Simulation summary

r²SCAN predicts that the (101) surface of Na2CdGeS4 (I-4) (remark: perhaps lowered by a distortion) has a γ$_{surf}$ of 0.40 J m-2.
r2SCAN+rVV10 gives a (11$\bar{2}$0)-oriented surface of Mg$_{2}$ZnP$_{2}$ (P3m1, #156) a γ$_{surf}$ of 1.02 J m-2.
r²SCAN gives a (511)-oriented surface of CaO$_{2}$ (Pa$\bar{3}$, #205) (remark: may be polar) a γ$_{surf}$ of 0.94 J m-2.
r2SCAN+rVV10 gives a (010)-oriented surface of Rb$_{2}$SnO$_{2}$ (P$\bar{1}$, #2) a γ$_{surf}$ of 0.36 J m-2.
r2SCAN+rVV10 gives a (104)-oriented surface of KAu$_{2}$Zn$_{2}$ (I4/mmm, #139) a γ$_{surf}$ of 0.74 J m-2.
r²SCAN predicts that a (310)-oriented surface of Mg$_{2}$ZnO$_{3}$ (Cmc2$_{1}$, #36) has a γ$_{surf}$ of 1.36 J m-2.
r²SCAN predicts that a (110)-oriented surface of CaF$_{2}$ (Fm$\bar{3}$m, #225) has a γ$_{surf}$ of 0.66 J m-2. Experimentally, CaF2 (Fm-3m) has a surface energy of 0.45 J/m² (298 K).
r²SCAN predicts that a (312)-oriented surface of CaCu$_{9}$Si$_{2}$ (I4$_{1}$/amd, #141) has a γ$_{surf}$ of 1.48 J m-2.